interstitial O2 in low-density a-InGaZnO4 (5.53 g/cm³), next to a void, where at charge 0 it settles as molecular O2 in the triplet state, one O lacking metal bonds and the other forming a 2.28 Å bond to Zn by HSE06 hybrid DFT (remark: a learned potential made the glass; not checked against measurements, and a related check on crystals missed; one site in one model) → effective Hubbard correlation energy U of the defect 0.66 eV
interstitial H near the interface of SiO2 with the polar 4H-SiC faces, (0001) and (000-1), 2.4 Å into the 4H-SiC from interface 2, the C face, (000-1), of 4H-SiC against SiO2, bonded to 1 C + 1 Si at charge +1, bonded to 1 C at charge -1 by HSE06 hybrid DFT (remark: one site in one model; this method missed its lab check) → effective correlation energy U for defect charge q = 0 1.71 eV